r²SCAN predicts that Sc$_4$Ir$_7$Ge$_6$ (scandium iridium germanide) (space group Im$\bar{3}$m) has a Ge quadrupolar coupling magnitude of 7.35 MHz and a highest Ge NQR frequency of 1.23 MHz.

r²SCAN predicts that KLiCu$_2$Te$_2$ (potassium lithium copper telluride) (space group C2/m) has a Li quadrupolar coupling magnitude of 0.062 MHz and a highest Li NQR frequency of 0.034 MHz.